| formula | symmetry | theory | mixing enthalpy with respect to P-6m2 TaN and P-6m2 NbN [meV atom⁻¹] |
|---|---|---|---|
| TaNb2N3 | R32 | AM05 | -2.217 |
| N$_{3}$NbTa$_{2}$ | R32 | AM05 | -2.354 |